Calculated properties

orthorhombic Zr3WRu2Si3 (space group Amm2)
functional: PET-OMat-S (machine-learned potential)
ΔHf: -0.81 eV per atom

monoclinic HfSnGeSi3N8 (space group Pm)
functional: PBE
remark: doubtful
ΔHf: -0.61 eV per atom

tetragonal SrN2 (space group I4/mmm)
functional: LDA
ΔHf: -1.12 eV per atom

trigonal MgHgSe2 (space group P3m1)
functional: WC
ΔHf: -0.77 eV per atom

orthorhombic CsSrBr3 (space group Pnma)
functional: PET-OMat-S (machine-learned potential)
ΔHf: -2.17 eV per atom

tetragonal RuRhAl2 (space group P4/mmm)
functional: BLYP
remark: doubtful: it includes the strain energy of another functional's geometry
ΔHf: -0.87 eV per atom

monoclinic Hf2TiSnS8 (space group Cm), 2D sheet, 1 layer thick
functional: PBE+D3(BJ)
ΔHf: -1.20 eV per atom

alpha-quartz SiO2 (space group P3221)
functional: PBE
remark: doubtful: it includes the strain energy of another functional's geometry
ΔHf: -2.79 eV per atom
experiment: formation enthalpy -914.4 kJ/mol (quartz, 298 K)

trigonal SiGe3O8 (space group P3m1)
functional: PBEsol+D3(BJ)
remark: doubtful: it includes the strain energy of another functional's geometry
ΔHf: -1.59 eV per atom

zinc-blende AlN
functional: PET-OMat-S (machine-learned potential)
ΔHf: -1.45 eV per atom
experiment: AlN (P63mc): formation enthalpy -76.5 kcal/mol (298 K)

monoclinic Sn2Si4C5Ge (space group Cm)
functional: LDA
ΔHf: 0.42 eV per atom

monoclinic Cd3Ga2SnO8 (space group Cm)
functional: MACE-MPA-0 (machine-learned potential)
ΔHf: -1.59 eV per atom

TiGe3N4O2 (space group P1)
functional: MACE-MPA-0 (machine-learned potential)
ΔHf: -0.92 eV per atom

orthorhombic AlIn2GaTe3Se (space group Immm)
functional: WC
ΔHf: -0.31 eV per atom

α-V2O5 (space group Pmmn)
functional: PBE
remark: doubtful: it includes the strain energy of another functional's geometry
ΔHf: -2.24 eV per atom
experiment: formation enthalpy -373 kcal/mol (298 K)

monoclinic TiSiO4 (space group P21)
functional: r2SCAN
remark: doubtful: it includes the strain energy of another functional's geometry
ΔHf: -3.13 eV per atom

AlGaF6 (space group R-3)
functional: MS2
remark: doubtful: it includes the strain energy of another functional's geometry
ΔHf: -2.96 eV per atom

InSe (space group R3m), sheet, 1 layer
functional: SevenNet-l3i5+D3(BJ) (machine-learned potential)
ΔHf: -0.43 eV per atom

2H-SiC (space group P63mc)
functional: PBEsol
ΔHf: -0.27 eV per atom
experiment: SiC (cubic, beta, F-43m): formation enthalpy -65.3 kJ/mol (298.15 K)

monoclinic SnSSe (space group Cm), 2D sheet, 1 layer thick
functional: PET-OMat-S+D3(BJ) (machine-learned potential)
ΔHf: -0.37 eV per atom

WC-type TaC
functional: PBE
ΔHf: -0.23 eV per atom
experiment: TaC (Fm-3m): formation enthalpy -35 kcal/mol, or -0.759 eV/atom (298 K)

B1 MgO
functional: PBE
ΔHf: -2.69 eV per atom
experiment: formation enthalpy -601.6 kJ/mol, or -3.118 eV/atom

orthorhombic PbF2 (space group P212121)
functional: PBE
remark: doubtful: it includes the strain energy of another functional's geometry
ΔHf: -2.38 eV per atom
experiment: PbF2 (phase not stated): formation enthalpy -664 kJ/mol (298 K)

CsGeBr2Cl (space group Cm)
functional: r2SCAN
ΔHf: -1.41 eV per atom